DFT results

F diffusion along the Σ11 (332)[1-10] symmetric tilt grain boundary in bcc Mo
functional: DFT-r2SCAN
remark: this method missed its lab check
activation energy including any defect formation (along [1-10]): 2.01 eV
activation energy including any defect formation (along [11-3]): 1.06 eV
activation energy in the easiest direction minus the bulk's: 0.49 eV
activation energy in the easiest direction minus the bulk's, plus the segregation energy: -1.95 eV

GB diffusion of S in the Σ5 (310)[001] symmetric tilt GB of fcc Au
functional: DFT-r2SCAN
remark: this method missed its lab check
activation energy including any defect formation (along [001]): 0.56 eV

Mn diffusion along the Σ5 (310)[001] symmetric tilt grain boundary in fcc Cu
functional: RPBE
remark: the same calculation in r2SCAN missed its lab check
activation energy including any defect formation (along [001]): 1.19 eV
activation energy including any defect formation (along [1-30]): 1.29 eV
activation energy in the easiest direction minus the bulk's: -0.46 eV
activation energy in the easiest direction minus the bulk's, plus the segregation energy: -0.83 eV

Re diffusion along the Σ5 (210)[001] symmetric tilt grain boundary in fcc Rh
functional: DFT-PBEsol
remark: the same calculation in r2SCAN missed its lab check
activation energy including any defect formation (along [001]): 2.38 eV
activation energy including any defect formation (along [1-20]): 2.73 eV

B diffusion along the coincidence interface of Rh(111) with β-Si3N4(0001), surface cell ratio 25:3, misorientation 30°, ε1 = 2% and ε2 = 2% in Si3N4
functional: DFT-PBEsol
remark: the same calculation in r2SCAN missed its lab check; an idealized interface
activation energy including any defect formation (along [-101]): 1.32 eV
activation energy including any defect formation (along [1-21]): 1.32 eV
activation energy in the easiest direction minus the bulk's: -0.99 eV
activation energy in the easiest direction minus the bulk's, plus the segregation energy: -1.86 eV

lateral S diffusion within the coincidence-lattice interface of Ir(111) on N-terminated TiN(111), surface cell ratio 16:13, misorientation 13.9°, ε1 = 0.8% and ε2 = 0.8% in TiN
functional: DFT-r2SCAN
remark: this method missed its lab check; an idealized interface
activation energy including any defect formation (along [-101]): 1.36 eV
activation energy including any defect formation (along [1-21]): 1.36 eV
activation energy in the easiest direction minus the bulk's: -1.35 eV
activation energy in the easiest direction minus the bulk's, plus the segregation energy: -3.94 eV

grain boundary diffusion of Re in bcc W along the Σ3(112)[1-10] symmetric tilt boundary
functional: DFT-PBEsol
remark: the same calculation in r2SCAN missed its lab check
activation energy including any defect formation (along [1-10]): 4.72 eV
activation energy including any defect formation (along [11-1]): 4.56 eV
activation energy in the easiest direction minus the bulk's: -0.38 eV
activation energy in the easiest direction minus the bulk's, plus the segregation energy: -0.63 eV

diffusion of hydrogen along the Σ3 (112)[1-10] symmetrical tilt grain boundary in face-centered cubic iridium
functional: DFT-PBEsol
remark: the same calculation in r2SCAN missed its lab check
activation energy including any defect formation (along [1-10]): 0.07 eV
activation energy including any defect formation (along [11-1]): 0.89 eV
activation energy in the easiest direction minus the bulk's: -0.36 eV
activation energy in the easiest direction minus the bulk's, plus the segregation energy: -0.99 eV

Zn diffusion along the Σ13 (31-40)[0001] symmetric tilt grain boundary in hcp Ru
functional: RPBE
remark: the same calculation in r2SCAN missed its lab check
activation energy including any defect formation (along [0001]): 2.72 eV
activation energy including any defect formation (along [5-720]): 2.65 eV
activation energy in the easiest direction minus the bulk's: -1.75 eV
activation energy in the easiest direction minus the bulk's, plus the segregation energy: -2.44 eV

interfacial diffusion of Pt at the Rh(111)/α-quartz SiO2(0001) coincidence interface with O termination, surface cell ratio 13:4, misorientation 13.9°, ε1 = -1.5% and ε2 = -1.5% in SiO2
functional: DFT-r2SCAN
remark: this method missed its lab check; an idealized interface
activation energy including any defect formation (along [-101]): 2.55 eV
activation energy including any defect formation (along [1-21]): 2.55 eV
activation energy in the easiest direction minus the bulk's: -1.05 eV
activation energy in the easiest direction minus the bulk's, plus the segregation energy: -1.19 eV

Ge diffusion along the coincidence interface of Cu(111) with N-terminated WC-type TaN(0001), surface cell ratio 4:3, misorientation 30°, ε1 = -0.6% and ε2 = -0.6% in TaN
functional: RPBE
remark: the same calculation in r2SCAN missed its lab check; an idealized interface
activation energy including any defect formation (along [-101]): 0.83 eV
activation energy including any defect formation (along [1-21]): 0.83 eV
activation energy in the easiest direction minus the bulk's: -0.69 eV
activation energy in the easiest direction minus the bulk's, plus the segregation energy: -0.74 eV